DFT results

RPBE run on fcc Au Σ11 (113)[1-10] symmetric tilt grain boundary containing C solute, area per solute atom of 0.71 nm² (remark: only its sign in r2SCAN was checked against measurements) finished: Rice-Wang strengthening energy per solute atom (positive = strengthening, negative = embrittling), solute left at its as-cleaved site = -0.56 eV
r2SCAN meta-GGA run on In2O3 (Ia-3) with Mo on 3.12% of the In sites (9.5×10²⁰ cm⁻³), periodic array of neutral dopants, site beside 6 O, at the undoped r2SCAN lattice, site symmetry -3, no spin-orbit coupling (remark: not checked against measurements; another form is close in energy, and other methods may prefer it; one dopant per cell can't show mixed charge states; dopant states pin the Fermi level, so the carrier count is an estimate) finished: free-electron-to-donor ratio n/ND = 0.22
rev-vdW-DF2 run on Co(CO)2(NO) adsorbed on Co(0001) (remark: a ligand is bound by another atom than usual; some starts fell apart, so it may be short-lived) finished: net QTAIM charge on the adsorbate = -1.35 e, work function shift on adsorption at 1 adsorbate per 0.85 nm² = 0.23 eV, highest unscaled harmonic adsorbate frequency ω_max = 1538 cm-1
DFT (PBEsol) run on bare rhodium (111) substrate, band of the umbrella of CH3 bonded to Al and Rh (one mode per cell) at the reacting site after the step AlMe3 → AlMe2* + Me*, A_cell = 1.0 nm² (remark: not checked against measurements; the product may have lower forms) finished: IR intensity per cell from the dynamic dipole normal to the surface = 0.6 km/mol
r2SCAN on HSE06 geometries run on HfZrO4 (Pc), W on Hf's site next to Y on Hf's site, polar orthorhombic phase, Hf and Zr in alternate (001) planes, charge 0, spin 1/2, about C1 symmetry, nucleus: O with 1 W at 1.89 Å, 1 Zr at 2.21 Å and 1 Y at 2.35 Å, 1.89 Å from the atom with the most spin (remark: in a test radical the isotropic part was over 25% off the all-electron value) finished: Fermi contact hyperfine coupling a_iso of ¹⁷O = -5.85 MHz, axial component of the ¹⁷O hyperfine tensor, (A∥ − A_iso)/2 = -10.8 MHz
HSE06 on r2SCAN geometries run on amorphous multicomponent oxide with In, Ga and Zn cations in a mole ratio of 2:1:3, O atom (bonded to 1 In, 1 Ga and 1 Zn at 1.86 to 2.08 Å), non-defective cell, melt-quench realization 5 (remark: such values missed their lab check; a learned potential made the glass) finished: oxygen-17 quadrupolar coupling C_Q = 5.34 MHz
HSE06 hybrid DFT run on interstitial H in the near-interface region of the HfO2/In-terminated InAs(001) system, 2.1 Å into the InAs from interface 1, the upper cation-terminated (001) face of InAs against HfO2, bonded to 1 As at charge +1, bonded to 1 In at charge -1 (remark: one site in one model; one charge is only metastable; this method missed its lab check; includes rebonding) finished: vertical CTL from q = 0 to q = +1 with respect to the InAs VBM = 0.81 eV, E_relax after vertical transition (0 → +1) = 0.37 eV, mass-weighted distortion ΔQ (+1/0) = 14.4 amu^½ Å
optB88-vdW//rev-vdW-DF2 run on bond-breaking step IrF6* → IrF5* + fluorine adatom on iridium (111) with a preadsorbed CO density of 5.8 nm⁻², lateral cell area: 1.03 nm² (remark: the same calculation in rev-vdW-DF2 missed its lab check on clean surfaces' barriers; it binds differently on the clean surface) finished: transition-state energy relative to that on the clean surface, both referenced to the gas phase = -0.06 eV
r2SCAN meta-GGA run on rhombohedral LaAlO3 (R-3c, rhombohedral), (H_{i} + N_{O}) complex, charge 0, C1 symmetry, local vibrational mode: the highest of 2, mainly a stretch of N-H finished: fraction of the mode's kinetic energy localized on the defect's H atom = 0.94, fraction of the mode's kinetic energy localized on the defect's N atom = 0.06, tilt of the defect H atom's oscillation direction away from the c-axis = 51 degrees
ωB97X-D3(BJ) run on transition state of the gas-phase protolysis TiCpCl3 + N2H4 → Ti(NH2NH)CpCl2 + HCl, singlet pathway, elementary step 1 of 2 finished: Ti-Cl bond length (bond that breaks during the reaction) = 3.69 Å, titanium-chlorine bond order from Mayer analysis for the bond that the reaction breaks = 0.08, H-N bond length (bond that breaks during the reaction) = 1.06 Å, hydrogen-nitrogen bond order from Mayer analysis for the bond that the reaction breaks = 0.81, d(Ti–N) for the bond formed by the reaction = 2.09 Å, titanium-nitrogen bond order from Mayer analysis for the bond that the reaction forms = 1.21
r2SCAN meta-GGA run on interstitial B at the coincidence interface of Si-terminated CoSi2(111) with bcc Ta(110), A = 1.22 nm² per solute, coincidence lattice of 5:8 surface meshes, azimuthal rotation 24.7°, Ta strained by 0.5% and -1.5% (remark: not checked against measurements; an idealized interface, with no sites tried inside the Ta; it's nearly two separate defects in one place; on the faces it's nearly two separate defects; the conductor would break within itself first) finished: free-surface segregation energy from its most stable form, which pushes one Co off its site into an interstice, in bulk CoSi2 (negative if bound) (solute on the Ta fracture surface) = -1.10 eV
HSE06 ΔSCF on r2SCAN+rVV10 geometries run on β-Si3N4(0001) surface with 6.0 F and 6.0 NH per nm², C atom (bonded to H, O and 2 C) of intact adsorbed AlMe2(OiPr), surface coverage 0.67 nm⁻² (remark: not checked against measurements; at best metastable, as a reacted form is lower) finished: shift in carbon 1s binding energy from that of carbon bonded to H, O and 2 C in an isolated AlMe2(OiPr) molecule = -0.88 eV
DFT (PBEsol) run on hydroxylated m-HfO2(-111) (2.3 terminal OH and 2.3 μ-OH per nm²), band of the O-H stretch of hydrogen-bonded OH bonded to two Hf (one mode per cell) at the reacting site before the step O-H* + RuCp2 → O-Ru(C5H5)* + CpH, A_cell = 1.3 nm² finished: average bond length for the stretching mode = 1.030 Å
r2SCAN+rVV10 run on single Cs atom on free-standing monolayer 1H-MoS2 doped with O at both S sites of one column, at the saddle point for penetration through the sheet finished: distance of closest approach between Cs and S atoms = 3.09 Å, sheet distortion energy (E_dist) = 8.82 eV
HSE06 hybrid DFT run on α-Al2O3 (R-3c, rhombohedral), (V_{O} + Mg_{Al}) complex, net spin moment: 0 μB for charge +1, 1 μB for charge 0 finished: total mass-weighted distortion ΔQ (+1/0) = 1.82 amu^½ Å, max. atomic displacement, +1/0 = 0.20 Å
optB88-vdW//rev-vdW-DF2 run on Al(N(CH3)2)2Cl* → Al(N(CH3)2)2* + Cl* step on η2-CuAl(001), Al/Cu-terminated, Miller indices for b < c < a (remark: the same calculation in rev-vdW-DF2 missed its lab check) finished: intrinsic activation energy of the surface step, from the adsorbed reactant = 1.03 eV, Ea,app (from the gas-phase reactant) = -2.38 eV